First-principles data

The V(O)⁰ defect (site 1 of 4) in ordered Mg₀.₁₂₅Zn₀.₈₇₅O (C2/m) (relative to the pure elements, supercell of 48 atoms) was studied in DFT (r2SCAN), where its energy of formation equals 5.24 eV.

Within hybrid DFT (HSE06), the Mg₂CdS₃ (010) surface (Fdd2) (18.1 Å thick film) is found to have a calculated energy gap of 3.62 eV.

Within SOGGA, Cl substituting for O (site 4 of 8) in NbWV2O8 (Cm) (1 in 24) is found to have a density of states N(E) averaged over approximately EF ± 0.4 eV of 0.400 states/eV per atom, a DOS spin polarization near EF of 63.62 %, a total magnetic moment per cell of 15.16 μB and a maximum site-projected spin moment of 2.132 μB.

Within DFT (r2SCAN), the copper molybdate-III (010) surface (4.8 Å thick film) (remark: not the ground state) is found to have a surface formation energy of 0.44 J/m2.

the LaAu₃Ge (010) surface (Cm) (13.0 Å thick film) was studied in hybrid DFT (HSE06) (remark: doubtful: it includes the strain energy of another functional's geometry), where its surface formation energy equals 0.95 J/m2.

the Ti₂V₄W₃ (112̄0) surface (P3̄m1) (8.7 Å thick film) was studied in hybrid DFT (HSE06), where its density of states N(E) averaged over approximately EF ± 0.2 eV equals 0.941 states/eV per atom.

Within DFT (r2SCAN), the Sc₄AgZn₅ (110) surface (P4/mmm) (9.3 Å thick film) is found to have an average nearest-neighbour interatomic distance of 2.774 Å, a film thickness (nucleus to nucleus) of 7.246 Å and a shortest interatomic distance of 2.651 Å.

A sheet of ordered W₀.₄Mo₀.₆S₂ (Cm) (N = 2 layers) was studied in rVV10 (remark: doubtful), where its ionization potential equals 5.56 eV.